Task: estimate the r²SCAN-D4//PBE0-D3(BJ) result for the gas-phase reaction BMe2(NHiPr) → BHMe2 + HN=CMe2 (remark: not checked against measurements).
Answer: ΔH_298K for the reaction 214.5 kJ mol⁻¹

Task: estimate the HSE06 on r²SCAN geometries result for a Ga atom (bonded to 4 O at 1.78 to 1.91 Å) in amorphous In-Ga-Zn oxide (In:Ga:Zn = 3:2:1) (defect-free, quenched sample 2) (remark: such values missed their lab check; a learned potential made the glass).
Answer: C_Q(⁷¹Ga) -26.0 MHz

Q: What does transition-state theory on HSE06-D3(BJ)//r²SCAN+rVV10 give for the reaction N-H* + RuO4 → N-RuO3(OH)* on AlN(0001), with NH2 on three in four of the top Al atoms and NH3 on the rest (1.00 nm² cell, gas at 10 Pa) (remark: r2SCAN+rVV10 missed its lab check on sticking probabilities; its electronic state is in doubt; the polar slab has an unscreened field)?
A: The log10 of the rate constant of the reverse reaction in s⁻¹ at 250 °C is 6.9.

Q: What does a collision-limit estimate on r²SCAN-D4//PBE0-D3(BJ) give for the gas-phase reaction SnHMe3 → SnMe3 + H (remark: not checked against measurements)?
A: The upper bound on log10(k∞/s⁻¹) at 200 °C is -17.2, the upper bound on log10(k∞/s⁻¹) at 300 °C is -11.3 and the upper bound on log10(k∞/s⁻¹) at 400 °C is -7.1.

Task: estimate the r2SCAN meta-GGA result for a Ga atom (bonded to 5 O; to 4 O without the defect; 3.36 Å from the defect) at an O vacancy (charge +2; the missing O was bonded to 3 Ga; nearest metals Ga at 2.0 Å, Ga at 2.1 Å, Ga at 2.7 Å, Ga at 3.0 Å and Ga at 3.0 Å) in amorphous Ga2O3 (remark: not checked against measurements; a learned potential made the glass; without the cell's charged background, about 0.2 eV higher per unit of positive charge; with the core hole its sign may differ).
Answer: initial-state Ga 1s core-level shift (CLS) from the mean Ga binding energy in the defect-free film -0.27 eV and initial-state Ga 1s core-level binding energy shift relative to the same atom in the defect-free structure 0.06 eV

Task: estimate the harmonic transition-state theory on RPBE//rev-vdW-DF2 result for dissociation of adsorbed SiCl3OCH3 into SiCl2OCH3* and Cl* on Si-terminated TaSi2(10-12) (remark: the reactant is unbound in this method, so this means little).
Answer: decadic logarithm of the forward rate coefficient in s⁻¹ at 200 °C 4.4, decadic logarithm of the forward rate coefficient in s⁻¹ at 300 °C 5.9 and decadic logarithm of the forward rate coefficient in s⁻¹ at 400 °C 6.9

Task: estimate the PBEsol on rescaled r²SCAN geometries result for a free-standing 0.82 nm diameter [110] nanowire of MoSi2 in I4/mmm (18 atoms per repeat, as Mo6Si12) (remark: not checked against measurements).
Answer: energy per atom relative to the bulk crystal at 0 K 0.957 eV atom⁻¹ and excess energy normalized by the nominal surface area at 0 K 2.37 J m-2

Task: estimate the r²SCAN+rVV10 with HSE06 band edges result for the Ru_W defect in 2H-WSe2 (remark: less sure for a partly filled d or f shell).
Answer: (0/+1) CTL above the VBM 0.60 eV and (0/+1) CTL below the CBM 0.90 eV